{"formula": "indium monophosphide (InP)", "case": "Ga on the In site (Ga_In)", "xc": "DD-RSH-CAM", "minimum Ga–P interatomic distance in charge state 0 [Å]": 2.41, "off-center distance of the Ga dopant, charge state 0 [Å]": 0.01}